r²SCAN+rVV10 run on CuMg2GaSe4 (I-42m) finished: density = 4.35 g/cm³, energy above competing phases = 42 meV/atom, cohesive energy = 3.68 eV/atom
r²SCAN+U run on CuV5O12 (C2) finished: density = 3.56 g/cm³, energy above competing phases = 23 meV/atom
DFT (r2SCAN) run on monoclinic Ag₂₄NiSb₇O₃₂ (C2, No. 5) finished: density = 7.63 g/cm³, energy above competing phases = 17 meV/atom, cohesive energy = 3.57 eV/atom
DFT (r2SCAN) run on CsCl-type RhZn finished: density = 10.48 g/cm³, energy above competing phases = -41 meV/atom, cohesive energy = 3.87 eV/atom, states at Fermi level = 0.47 per eV per atom
DFT-PBEsol run on ScS (P63/mmc) finished: density = 3.73 g/cm³, energy above competing phases = -70 meV/atom, states at Fermi level = 0.38 per eV per atom; vs experiment: ScS (Fm-3m): density 3.66 g/cm³ (x-ray)
r²SCAN+U run on ahrensite (iron(II) orthosilicate) finished: density = 4.82 g/cm³, energy above competing phases = 16 meV/atom; vs experiment: density 4.849 g/cm³ (γ (spinel), 296 K, X-ray diffraction)
DFT (r2SCAN) run on triclinic Ag₂CuAsO₄ (P1, No. 1) finished: density = 6.44 g/cm³, energy above competing phases = 71 meV/atom, cohesive energy = 3.75 eV/atom
DFT (r2SCAN) run on tetragonal Tb₂MgGe₂ (P4/mbm, No. 127) finished: density = 7.21 g/cm³, energy above competing phases = -29 meV/atom, states at Fermi level = 0.26 per eV per atom